First-principles data

Formula; Symmetry; System; Method; Remark; Result; lab value
Rh2CdSn; Fm-3m; -; r²SCAN; -; "density of states within about 0.2 eV of the Fermi level 0.572 states/eV per atom; mean Fermi velocity 4.002 10⁵ m/s"; -
Cr₄GaTlC₂; P-6m2; -; GGA-PBEsol; -; density of states within about 0.2 eV of the Fermi level 1.006 states/eV per atom; -
Ni3In2S2; R-3m; +3% uniaxial strain along [0001], other dimensions held; r²SCAN; -; density of states within about 0.2 eV of the Fermi level 0.451 states/eV per atom; -
ordered Ge₀.₂₅Si₀.₇₅; R-3m; -; GGA-PBEsol; -; "density of states within about 0.2 eV of the Fermi level 0.457 states/eV per atom; mean Fermi velocity 8.247 10⁵ m/s"; -
lanthanum monosulphide; Fm-3m; with the lattice vectors of LuS; GGA-PBE; -; "density of states within about 0.2 eV of the Fermi level 0.420 states/eV per atom; mean Fermi velocity 8.804 10⁵ m/s; shear modulus (Hill average) 53.66 GPa; Young's modulus (Hill average) 149.2 GPa; elastic constant C11 551.2 GPa; elastic constant C12 62.89 GPa"; -
CuInO2; R3m; +0.75% uniaxial strain along [11-20]; GGA-PBEsol; -; "density of states within about 0.2 eV of the Fermi level 0.359 states/eV per atom; mean Fermi velocity 1.683 10⁵ m/s"; -
PdTeSe; P3m1; +2% biaxial strain in the (11-20) plane; rev-vdW-DF2; -; "density of states within about 0.2 eV of the Fermi level 0.483 states/eV per atom; energy relative to the unstrained cell 4.823 meV/atom; mean in-plane stress, positive in tension 1.602 GPa"; -
Ni3Cu4; I4/mmm; -; SCAN; -; "density of states within about 0.2 eV of the Fermi level 0.704 states/eV per atom; spin polarisation near the Fermi level -32.59 %; largest spin moment on one atom 0.635 μB"; -
Fe₂MnNi; P3m1; -; GGA-PBE; -; "density of states within about 0.2 eV of the Fermi level 1.301 states/eV per atom; mean Fermi velocity 2.522 10⁵ m/s; spin polarisation near the Fermi level -7.78 %; largest spin moment on one atom 2.016 μB; Drude plasma energy (mean over directions) 4.943 eV; Drude plasma energy (in the basal plane) 5.335 eV"; -
CuCdGaO₃; P3m1; -; r²SCAN; doubtful: the average over energy may be far from the value at the Fermi level itself, and can even change the other way; density of states within about 0.2 eV of the Fermi level 0.601 states/eV per atom; -
ordered Hf₀.₅Zr₀.₅MoN₂; Pmm2; -; PBE+SOC; -; density of states within about 0.2 eV of the Fermi level 0.307 states/eV per atom; -
Cd₂SnS₂Se; P3m1; -; MS2; -; density of states within about 0.2 eV of the Fermi level 0.109 states/eV per atom; -
Au₂AgBi; P-6m2; with the lattice vectors of Au₂AgSn; r²SCAN; -; "density of states within about 0.2 eV of the Fermi level 0.381 states/eV per atom; mean Fermi velocity 9.174 10⁵ m/s"; -
Al₂B₂N₃Sb; P3m1; under 5 GPa; r²SCAN; -; density of states within about 0.2 eV of the Fermi level 0.175 states/eV per atom; -
copper germanium telluride; Imm2; ε_biax = -1% in the (100) plane; GGA-PBEsol; -; "density of states within about 0.2 eV of the Fermi level 0.188 states/eV per atom; energy relative to the unstrained cell 1.529 meV/atom; mean in-plane stress, positive in tension -0.860 GPa"; -
ScTiN₂; Pmmn; under uniaxial strain of +2% in the [010] direction; GGA-PBEsol; -; density of states within about 0.2 eV of the Fermi level 0.311 states/eV per atom; -
Pt₃IrAl₄; R3; under uniaxial strain of -1% in the [0001] direction; GGA-PBEsol; -; "density of states within about 0.2 eV of the Fermi level 0.442 states/eV per atom; energy relative to the unstrained cell 0.876 meV/atom; uniaxial stress, positive in tension -1.994 GPa"; -
PbTl₂GeTe₂; -; free-standing 2D crystal, +2.4% uniaxial strain along the shortest lattice vector; revPBE; doubtful; density of states within about 0.2 eV of the Fermi level 0.057 states/eV per atom; -
MnFeGe4; I422; +2% biaxial strain in the (100) plane; GGA-PBE; -; "density of states within about 0.2 eV of the Fermi level 0.566 states/eV per atom; spin polarisation near the Fermi level -27.59 %; largest spin moment on one atom 1.524 μB"; -
PtCu₃; P4/mmm; with the lattice vectors of CoCu₃; GGA-PBE; -; "density of states within about 0.2 eV of the Fermi level 0.421 states/eV per atom; mean Fermi velocity 7.111 10⁵ m/s"; -
B2 cobalt monoaluminide; -; -; SCAN; -; "density of states within about 0.2 eV of the Fermi level 0.379 states/eV per atom; mean Fermi velocity 3.017 10⁵ m/s"; -
GeSb₂Se₄; R-3m; ε_biax = -1.5% in the (0001) plane; r²SCAN; doubtful; density of states within about 0.2 eV of the Fermi level 0.357 states/eV per atom; -
AlB2-type scandium diboride; -; -; WC; -; "density of states within about 0.2 eV of the Fermi level 0.308 states/eV per atom; mean Fermi velocity 6.018 10⁵ m/s"; -
PdNiSi₂; P2₁/m; -; LDA; -; density of states within about 0.2 eV of the Fermi level 0.323 states/eV per atom; -
NaCl-type aluminium arsenide; -; -; LDA; -; "density of states within about 0.2 eV of the Fermi level 0.391 states/eV per atom; mean Fermi velocity 7.551 10⁵ m/s; shear modulus (Hill average) 36.76 GPa; Young's modulus (Hill average) 97.40 GPa; energy relative to the zinc blende structure 207.7 meV/atom"; AlAs (F-43m): shear modulus 42.4 GPa, Young's modulus 116 GPa
Hf3Zr2N5; C2/m; -1% uniaxial strain along [100]; GGA-PBE; -; "density of states within about 0.2 eV of the Fermi level 0.330 states/eV per atom; energy relative to the unstrained cell 1.158 meV/atom; uniaxial stress, positive in tension -3.057 GPa"; -
ordered PdGe₀.₅Si₀.₅; Pmc2₁; shear strain of +3.6% between the [001] and [100] directions; revPBE; -; density of states within about 0.2 eV of the Fermi level 0.284 states/eV per atom; -
SnHgSeTe; Pmm2; -2% uniaxial strain along [001]; r²SCAN; -; "density of states within about 0.2 eV of the Fermi level 0.186 states/eV per atom; mean Fermi velocity 7.225 10⁵ m/s; energy relative to the unstrained cell 0.639 meV/atom; uniaxial stress, positive in tension -0.407 GPa"; -
A15 Cr₃Ge; -; -; GGA-PBEsol; -; density of states within about 0.2 eV of the Fermi level 0.744 states/eV per atom; -
Co₂Ag₂AlAs; P3m1; -; optB86b-vdW; -; density of states within about 0.2 eV of the Fermi level 0.742 states/eV per atom; -
HfTa₂C₂Si; P3m1; shear strain of +4.5% between the [0001] and [1-100] directions; LAK; -; density of states within about 0.2 eV of the Fermi level 0.378 states/eV per atom; -
La₂CoGeO₆; P4/mmm; -; GGA-PBEsol; -; "density of states within about 0.2 eV of the Fermi level 0.270 states/eV per atom; spin polarisation near the Fermi level -69.62 %; largest spin moment on one atom 1.327 μB"; -